First-principles data

TASK gives H_i near the SiO₂/GaN interfaces (polar faces of GaN) (4.8 Å into the GaN from interface 2, the N face, (000-1), of GaN against SiO2, bonded to 1 N at charge +1, bonded to 3 Ga at charge -1) (remark: one site in one model; a metastable level in HSE06; the same calculation in HSE06 missed its lab check) a thermodynamic charge transition level ε(0/-1) referenced to the GaN valence band maximum of 1.40 eV.